rhombohedral Th3CO4 in R-3m, #166
functional: DFT-r2SCAN
clamped-ion permittivity ε∞ computed with the r2SCAN functional: 6.58

rhombohedral molybdenum(IV) sulfide
functional: DFT-r2SCAN
clamped-ion permittivity ε∞ computed with the r2SCAN functional: 11.91
experiment: MoS2 (2H, P63/mmc): electronic permittivity = 15.2 (in the basal plane, 298 K, Lorentz oscillator reflectance fit)

calcio-olivine (C2S)
functional: DFT-r2SCAN
clamped-ion permittivity ε∞ computed with the r2SCAN functional: 2.82

ZnAlSbTe in Pmn21
functional: DFT-r2SCAN
clamped-ion permittivity ε∞ computed with the r2SCAN functional: 9.01

Ca3CdZnAs2S2 in R3m
functional: DFT-r2SCAN
clamped-ion permittivity ε∞ computed with the r2SCAN functional: 7.31

orthorhombic HgCd2F6 in Immm, #71
functional: DFT-r2SCAN
clamped-ion permittivity ε∞ computed with the r2SCAN functional: 2.87

monoclinic MgMo2O7 (magnesium dimolybdate) in P2_1/c, #14
functional: DFT-r2SCAN
clamped-ion permittivity ε∞ computed with the r2SCAN functional: 3.01

rhombohedral La3AsSe3 in R3c, #161
functional: DFT-r2SCAN
clamped-ion permittivity ε∞ computed with the r2SCAN functional: 10.18

orthorhombic InS (indium(II) sulfide) in Pbca, #61
functional: DFT-r2SCAN
clamped-ion permittivity ε∞ computed with the r2SCAN functional: 7.19

rhombohedral Mg5Te4Se in R3m, #160
functional: DFT-r2SCAN
clamped-ion permittivity ε∞ computed with the r2SCAN functional: 7.33

rhombohedral Ca2Mg2Zn4As2Te3Se2 in R3m, #160
functional: DFT-r2SCAN
clamped-ion permittivity ε∞ computed with the r2SCAN functional: 7.89

monoclinic Zr2Sb2O7 in C2/c, #15
functional: DFT-r2SCAN
clamped-ion permittivity ε∞ computed with the r2SCAN functional: 5.18

InSb3O6(PO4)2 in P1
functional: DFT-r2SCAN
clamped-ion permittivity ε∞ computed with the r2SCAN functional: 3.68

RbBaZrNbO6 in P42/mmc
functional: DFT-r2SCAN
clamped-ion permittivity ε∞ computed with the r2SCAN functional: 4.92

monoclinic Ga3F8 in Cc, #9
functional: DFT-r2SCAN
clamped-ion permittivity ε∞ computed with the r2SCAN functional: 5.56

bixbyite-type aluminium oxide
functional: DFT-r2SCAN
clamped-ion permittivity ε∞ computed with the r2SCAN functional: 3.04
experiment: Al2O3 (R-3c): electronic permittivity = 3.1 (single crystal, 300 K)

orthorhombic Tm3AlO6 in Cmc2_1, #36
functional: DFT-r2SCAN
clamped-ion permittivity ε∞ computed with the r2SCAN functional: 3.66

monoclinic InNbMoO7 in P2_1/m, #11
functional: DFT-r2SCAN
clamped-ion permittivity ε∞ computed with the r2SCAN functional: 5.04

spinel cadmium gallium oxide in Fd-3m, #227
functional: DFT-r2SCAN
clamped-ion permittivity ε∞ computed with the r2SCAN functional: 4.11

AgAlTe2 in I-42d
functional: DFT-r2SCAN
clamped-ion permittivity ε∞ computed with the r2SCAN functional: 7.57

triclinic Li3CuGa2Al2Ge8N16 in P1, #1
functional: DFT-r2SCAN
clamped-ion permittivity ε∞ computed with the r2SCAN functional: 5.10

orthorhombic AlOF (aluminium oxyfluoride) in Pnma, #62
functional: DFT-r2SCAN
clamped-ion permittivity ε∞ computed with the r2SCAN functional: 2.40

monoclinic TiGe2O6 in C2/c, #15
functional: DFT-r2SCAN
clamped-ion permittivity ε∞ computed with the r2SCAN functional: 3.71

tetragonal Sn4Nb8W5O39 in P4, #75
functional: DFT-r2SCAN
clamped-ion permittivity ε∞ computed with the r2SCAN functional: 5.79